Computed values

| compound | space group | case | functional | remark | computed band-gap energy [eV] | experimental value |
|---|---|---|---|---|---|---|
| ordered Ta1.5Nb0.5O5 | Pm, No. 6 | +1.2% biaxial strain parallel to (001) | DFT (PBE) | - | 2.74 | - |
| In2Se4Zn | Ama2, No. 40 | - | DFT (PBEsol) | - | 0.70 | In2Se4Zn (defect chalcopyrite, I-4): band gap 1.82 eV (298 K) |
| HfW2N3 | P2/m | at 10 GPa | WC | - | 0.00 | - |
| ordered InSe0.5S0.5 | R3m, No. 160 | +0.75% biaxial strain parallel to (0001) | HSE06@PBE | doubtful: the step to a band edge, which was taken from another method's bands, may not hold here | 0.73 | - |
| Li8ZrO6 | R-3 | - | PBE0 | - | 7.35 | - |
| Al | Fm-3m | -1.2% biaxial strain in the (110) plane | DFT (r2SCAN) | - | 0.00 | unstrained Al (Fm-3m): band gap 0 eV (a metal, no gap) |
| CoFeNiPt | Pmmm, No. 47 | - | BLYP | - | 0.00 | - |
| Ag5Sn2Zr | Pmm2, No. 25 | under biaxial strain of +2% in the (100) plane, other dimensions fixed | DFT-LDA | - | 0.00 | - |